DFT results

elemental silicon, selenium–vacancy defect pair (Se_{Si}–V_{Si}), q = 0, S = 1, approx. C3v / HSE06 hybrid DFT (remark: such values missed their lab check; the ground state is unsure; not corrected for spin contamination) / zero-field splitting D (spin-spin part only) 726 MHz / size of the zero-field splitting E (spin-spin part only) 0.00 MHz